Calculations on the reaction Si2H6(g) + H* → SiH3* + SiH4(g) (exchange with a surface group; the molecule's Si atom gives one of its own H atoms to the leaving group, and takes the surface's) at a surface Si atom on Si(001)-(2×1):H at an in-plane strain of +1.5% (in-plane supercell area 2.44 nm²) with transition-state theory on rev-vdW-DF2//r²SCAN+rVV10 (remark: not checked against measurements) yield a base-10 logarithm of the rate constant (s⁻¹) at 800 °C, with the adsorbed state as the initial state of 4.4 and a base-10 logarithm of the rate constant (s⁻¹) at 1000 °C, with the adsorbed state as the initial state of 5.7.